First-principles data

Compound & Space group & Case & Theory & Remark & Result & experiment \\
\hline
zinc blende GaAs & - & Ti on the Ga site, N↑ − N↓ equivalent to 0 μB at q = +1 and 1 μB at q = 0 & DFT-r2SCAN & this method missed its lab check & transition level above valence band (+1/0) 0.38 eV; transition level below conduction band (+1/0) 0.58 eV & GaAs (F-43m): defect level above the valence band = 0.6 eV (for Ti, donor, Ti3+/Ti4+, Ga site, capacitance spectroscopy), defect level below the conduction band = 1 eV (for Ti, donor, substitutional, DLTS and capacitance transient) \\
Pca2₁ HfO$_2$ with Lu on 12.5% and Ta on 12.5% of the cation sites & - & mechanically free, single Hf$_{24}$Lu$_4$Ta$_4$O$_{64}$ SQS, monodomain, long axis as 1, polarization as 3, sign of P taken from the fluorite reference & DFT-r2SCAN & not checked against measurements & elastic constant C44 92 GPa; elastic constant C55 86 GPa; elastic constant C66 130 GPa & - \\
reaction MoCl4* + Si* → MoCl3* + SiCl* on tetragonal MoSi2(112) & - & - & non-spin-polarized r2SCAN+rVV10//rev-vdW-DF2 in VASP & the same calculation in rev-vdW-DF2 missed its lab check; these minima needn't be the lowest & forward barrier from the local minimum just before the transition state 0.779 eV; reverse barrier from the local minimum just after the transition state 0.556 eV & - \\
Mo deposition on an Mo(110) substrate by thermal ALD with sequential exposures to MoF$_6$ and then NH$_3$ & - & doses: 10 Pa for 2 s then 100 Pa for 10 s, with 5 s purges & a mean-field microkinetic model on optB88-vdW//rev-vdW-DF2 (worse than guessing on published processes) & this model missed its lab check; no growth of Mo, with solid MoN favoured; that may be false, as this functional puts deposition too far uphill & net Mo growth per cycle (200 °C) 0.00 atoms/nm²; net Mo growth per cycle (300 °C) 0.00 atoms/nm²; net Mo growth per cycle (400 °C) 0.00 atoms/nm² & - \\
ZrO2 & P42/nmc & Ta on Zr's site & DFT-HSE06 & this charge state isn't settled & distance from the Ta atom to its nearest neighbour, O (charge -3) 2.05 Å; displacement of the Ta atom from the lattice site (charge -3) 0.52 Å & - \\
a-Si$_3$N$_4$ with an areal density of 4.3 per nm² for NH$_2$ and 4.3 per nm² for NH & - & MoO2Cl2 adsorbed on a full inhibitor layer of CF3C2H4SH (bound by CF3C2H4SH + NH2* → C3H4SF3* + NH3; 3.4 per nm²), less one molecule per cell,, 1.16 nm² surface unit cell & transition-state theory on optB88-vdW//r2SCAN+rVV10 & not checked against measurements; one patch of a glass that a learned potential made; the reference layer relaxed to a lower form; the slab has a lower form; with estimated vibrations & Arrhenius activation energy of molecular desorption (400 °C) 0.91 eV; log10 of the rate constant of molecular desorption in s⁻¹ (250 °C) 9.5; log10 of the rate constant of molecular desorption in s⁻¹ (400 °C) 11.4; log10 of the rate constant of molecular desorption in s⁻¹ (550 °C) 12.6 & - \\
gas-phase reaction WF6 + SiH(NH2)3 → WHF5 + SiF(NH2)3 & - & second reactant: a molecular model of a hydride on nitride; surface modeled: silicon nitride & transition-state theory with Eckart tunneling on r2SCAN-D4//ωB97X-D3(BJ) & not checked against measurements; part of the path wasn't followed, so the barrier may be higher & log10 of the rate constant in cm³ molecule⁻¹ s⁻¹ (100 °C, high-pressure limit) -20.9; log10 of the rate constant in cm³ molecule⁻¹ s⁻¹ (200 °C, high-pressure limit) -19.6; log10 of the rate constant in cm³ molecule⁻¹ s⁻¹ (300 °C, high-pressure limit) -18.8; log10 of the rate constant in cm³ molecule⁻¹ s⁻¹ (400 °C, high-pressure limit) -18.2 & - \\
amorphous In-Ga-Zn oxide (In:Ga:Zn = 5:1:6) & - & O atom (bonded to 2 In and 2 Zn at 2.05 to 2.26 Å), defect-free, quenched sample 3 & r2SCAN with semicore states & such values missed their lab check; a learned potential made the glass & quadrupole coupling C_Q of ¹⁷O -3.52 MHz & - \\